Calculated properties

compound; symmetry; theory; V/N [Å3/atom]
AgHgIO; I2_12_12_1; r2SCAN+D4; 24.9